{"compound": "VPtGa", "space_group": "Cmcm, #63", "system": "-1.5% [010] uniaxial strain", "method": "r²SCAN", "N(E) within ~0.4 eV of EF [states/eV per atom]": 0.609, "largest atomic spin magnetic moment [Bohr magnetons]": 1.768}